Simulation summary

- MnCo3Ga2 (Cmmm), neutral Ga-on-Mn antisite, 24-atom cell: HSE06 maximum local spin moment 3.777 Bohr magnetons
- Mn₃Ir (Pm3̄m), (111) facet, 8.2 Å thick: rev-vdW-DF2 (remark: doubtful: the cells may be in different spin or electronic states, so their differences needn't come from the stated change) maximum local spin moment 0.687 Bohr magnetons
- RbMgMnCl6 (C2), (100) surface, 6.5 Å film: PBEsol maximum local spin moment 3.453 Bohr magnetons
- NaTbSe2 (R-3m), (11-20) surface, 8.2 Å film: PBEsol maximum local spin moment 5.874 Bohr magnetons
- FrTl₂F₇ (Cmmm), neutral hydrogen interstitial defect, 30-atom supercell: r2SCAN-L (remark: doubtful: differences from other cells or methods may come from unequal k-meshes, smearings or other settings) maximum local spin moment 0.363 Bohr magnetons
- NdRh₂Ge₂ (I4/mmm), (100) facet, 8.2 Å thick: PBEsol maximum local spin moment 3.437 Bohr magnetons
- SrAgVO₄ (P2₁/m), neutral vanadium antisite on the strontium site, 28-atom supercell: rMS-RPBEl maximum local spin moment 1.612 Bohr magnetons
- CsMoO₃ (P2₁/m), (110) facet, 8.0 Å thick: TASK maximum local spin moment 1.028 Bohr magnetons
- Fr₂NaFeCl₆ (Fm3̄m): r2SCAN maximum local spin moment 4.073 Bohr magnetons
- Y₃SbO₇ (Cmcm), hafnium-for-yttrium substitution (8-fold site), site fraction 1/12: r2SCAN maximum local spin moment 0.194 Bohr magnetons
- SrTiVO5 (C2/c), neutral O vacancy (site 3 of 3), 32-atom cell: HSE06 (remark: doubtful: differences from other cells or methods may come from unequal k-meshes, smearings or other settings) maximum local spin moment 1.442 Bohr magnetons
- NiCO₅ (P1), 2D form, 2-layer: r2SCAN+rVV10 (remark: doubtful: the run may have ended in a false, metastable or unconverged electronic or spin state) maximum local spin moment 1.474 Bohr magnetons